DFT results

DFT (LDA) run on monoclinic C4H4Cl2HgN2O (No. 14), under an applied pressure of 3 GPa finished: conduction-band effective mass = 1.63 m₀
DFT-PBEsol run on VSn (P213) finished: formation energy = 0.03 eV atom⁻¹